Simulation summary

At the PET-MAD-S 1.6 (machine-learned potential) level, Nb$_{2}$CSi in #44 shows a G$_{H}$ of 111.2 GPa, a VRH-averaged elastic modulus E of 284.1 GPa, a Voigt-Reuss-Hill Poisson ratio ν$_{VRH}$ of 0.277, a polycrystalline longitudinal sound velocity of 7.132 km s⁻¹, a transverse acoustic velocity v$_{T}$ in polycrystalline form of 3.959 km s⁻¹ and an elastic Debye temperature θ$_{D}$ of 555.2 K.
According to GW (G0W0@HSE06), AgGaPH in #156 (lattice fixed to that of KGaPH) has a calculated smallest direct gap of 1.737 eV.
According to hybrid DFT (HSE06), Ti$_{6}$InGe in #187 has an enthalpy of formation of -0.28 eV per atom.
According to PBEsol+D3(BJ), BaAuIn$_{3}$ in #107 (+2% (110) biaxial strain, out-of-plane dimension fixed) has a DOS within ~0.2 eV of E$_{F}$ of 0.424 states/eV per atom.
According to r2SCAN+rVV10, Ag$_{2}$MnGeS$_{4}$ in #82 has a maximum local spin moment of 4.279 Bohr magnetons.
At the DFT (PBEsol) level, Ta$_{3}$Pd in #65 shows a DOS within ~0.2 eV of E$_{F}$ of 0.946 states/eV per atom, an average Fermi velocity of 4.175 10⁵ m/s, a G$_{H}$ of 64.67 GPa, a VRH-averaged elastic modulus E of 176.4 GPa, a Voigt-Reuss-Hill Poisson ratio ν$_{VRH}$ of 0.364 and a polycrystalline longitudinal sound velocity of 4.334 km s⁻¹.
At the PET-MAD-S 1.6 (machine-learned potential) level, CdZn2S3 in I-4m2 (+3% biaxial strain in the (001) plane, other dimensions held) shows a total energy per atom referenced to zero strain of 16.44 meV atom⁻¹ and a mean in-plane normal stress in the tension-positive convention of 3.875 GPa.
At the DFT (PBEsol) level, Fe$_{2}$Co$_{3}$ in #139 shows an enthalpy of formation of 0.00 eV per atom.
At the PBEsol+DMFT level, Ru$_{4}$TiO$_{8}$ in #12 shows a largest local d moment surviving at long times in the paramagnet of 0.436 Bohr magnetons, a largest equal-time local magnetic moment of any d shell of 1.677 Bohr magnetons and a quasiparticle mass renormalisation of 1.365.
At the PET-MAD-S 1.6 (machine-learned potential) level, YAg$_{3}$P in #99 shows a maximum zone-centre vibrational frequency of the computational cell of 289.1 cm⁻¹.
According to DFT (PBEsol), YRuCu in Imma (+1% biaxial strain in the (001) plane) has a lowest optical-branch frequency at the BZ center (negative for an imaginary mode) of 116.7 cm⁻¹.
At the DFT (PBEsol) level, ZnCd3As4O14 in C2 shows a hole effective mass (harmonic mean over directions) of 1.698 mₑ, a G$_{H}$ of 31.11 GPa, a VRH-averaged elastic modulus E of 84.65 GPa, a maximum zone-centre vibrational frequency of the computational cell of 904.8 cm⁻¹, a Voigt-Reuss-Hill Poisson ratio ν$_{VRH}$ of 0.361 and a polycrystalline longitudinal sound velocity of 5.184 km s⁻¹.
At the HSE06+D3 level, ZrCl$_{4}$ in #121 (P = 4 GPa) shows a lowest optical-branch frequency at the BZ center (negative for an imaginary mode) of 89.87 cm⁻¹.
At the PET-OMAD-S+D3(BJ) (machine-learned potential) level, Ga2Te3 in C2/m shows a mean atomic volume of 28.2 Å3/atom.
At the MACE-MPA-0 (machine-learned potential) level, Sc2AlSi2 in Immm shows a G$_{H}$ of 67.63 GPa, a VRH-averaged elastic modulus E of 165.2 GPa, a Voigt-Reuss-Hill Poisson ratio ν$_{VRH}$ of 0.221, a polycrystalline longitudinal sound velocity of 7.593 km s⁻¹, a transverse acoustic velocity v$_{T}$ in polycrystalline form of 4.542 km s⁻¹ and an elastic Debye temperature θ$_{D}$ of 576.0 K.
According to DFT (PBEsol), NiAg3 in I4/mmm has a DOS within ~0.2 eV of E$_{F}$ of 0.503 states/eV per atom, an average Fermi velocity of 5.588 10⁵ m/s, an orientationally averaged unscreened plasma frequency of 5.648 eV, a bare in-plane plasma frequency ω$_{p}$,ab of 5.550 eV, a Drude plasma energy ħω_p along the c axis of 5.841 eV and an orientationally averaged ρλ figure of merit of 10.11 10⁻¹⁶ Ω m².